| Formula | Space group | Case | Theory | Density of states within about 0.2 eV of the Fermi level [states/eV per atom] |
|---|---|---|---|---|
| Pt₂WSe₄STe | Cm, No. 8 | - | HLE17 | 0.387 |
| Rh₅Cr | P4/mmm, No. 123 | -2.4% [100] uniaxial strain | LDA | 1.157 |